We ran r²SCAN on Bi4Sn2Cu2Sr in P2_1/m and found that its formation energy is -0.19 eV per atom.
We ran r²SCAN on Sn3Ba3N4 in I4mm and found that its formation energy is -0.45 eV per atom.
When Pb3Zr5Si in P6_3/mcm is calculated with r²SCAN, the formation energy is -0.57 eV per atom.
When Ta2VNi6Ga3 in Cmcm is calculated with r²SCAN, the formation energy is -0.35 eV per atom.